crystal & system & functional & remark & E(0/-1) − E$_V$, with E$_V$ of amorphous InGaZn$_4$O$_7$ [eV] \\
\hline
substitutional yttrium (Y_Hf) near the interface in an amorphous HfO$_2$-on-InGaZn$_4$O$_7$ stack, both layers amorphous & site in the amorphous HfO$_2$ film, 0.7 Å off interface 1, CN = 5 (O) & TASK & one site in one model; a metastable level in HSE06; the same calculation in HSE06 missed its lab check & 0.64 \\
C on O's site with added H near the interface of amorphous Al2O3 on amorphous InGaZn4O7 & 6.6 Å into the amorphous InGaZn4O7 from interface 1 & HISS & one site in one model; a metastable level in HSE06; the passivant doesn't stay bonded at the defect; includes a wider rearrangement of the stack; the same calculation in HSE06 missed its lab check & 2.20 \\